First-principles data

formula & system & functional & remark & result \\
\hline
freestanding HfO$_{2}$ membrane with (010) faces and 6 cation layers, derived from the polar oIII polymorph (Pca2_1) & polar axis c, 2×1 cell, bare, doped with 1 Al for Hf and 1 interstitial H per 53 Å² cell, dopants in the second cation layer at the face with the higher vacuum level before doping & one-shot HSE06 on r2SCAN+rVV10 orbitals and geometries & not checked against measurements & E$_{sol}$ (from α-Al2O3 and H$_{2}$O, releasing m-HfO$_{2}$) -0.452 eV per Al \\
M-phase (P21/c) ZrO$_{2}$ (001) film with 6 layers of metal ions and vacuum on both sides & 2×1 cell, bare, doped with 2 Al for Zr and 1 O vacancy per 54 Å² cell, dopants in the outermost cation layer & LDA on r2SCAN+rVV10 geometries & not checked against measurements & E$_{sol}$(Al) w.r.t. α-Al₂O₃ and monoclinic ZrO$_{2}$ 0.377 eV per Al; vacuum-level step change ΔΔE_vac (doped minus undoped, dopant side minus opposite side) 0.03 eV \\